First-principles data

crystal & case & method & remark & result \\
\hline
Si(100)-2×1 fully covered by F-Si-Si-F dimers & one impact of a neutral 75 eV Ar atom, perpendicular incidence, impact site 0.1 Å from the centre of the largest hollow among the top atoms, path missing Si (1.2 Å below the top) by 1.89 Å and Si (2.5 Å below the top) by 0.15 Å, slab temperature 0 K, depth origin at the host's highest atom, increasing downward & r2SCAN molecular dynamics & one trajectory, not a mean & slab kinetic energy at 504.9 fs 3.53 eV \\
bare monoclinic HfO2(-111) slab & one impact of a neutral 25 eV N atom, θ = 0° from the surface normal, impact parameter b = 0.80 Å (O, depth 1.2 Å) and 1.59 Å (Hf, depth 1.2 Å), T_slab = 0 K, depth = 0 at the topmost host atom, negative above & r2SCAN molecular dynamics & the total energy wasn't well conserved; one trajectory, not a mean & slab kinetic energy at 0.5 fs 0.00 eV; slab kinetic energy at 3.9 fs 0.00 eV; slab kinetic energy at 7.3 fs 0.00 eV; slab kinetic energy at 10.7 fs 0.01 eV; slab kinetic energy at 14.1 fs 0.03 eV; slab kinetic energy at 18.1 fs 1.14 eV \\